At the PBEsol level, trigonal CdZnSeTe (P3m1) shows a volume of 27.9 Å3/atom.